When Ti<sub>4</sub>O (Cmce) is calculated with DFT (PBEsol), the rigidity modulus is 52 GPa and the elastic modulus (E) is 139 GPa.